Computed values

- monoclinic Cl8H2Rb in C2/m, #12: r2SCAN+rVV10 mean atomic volume 25.6 Å^3/atom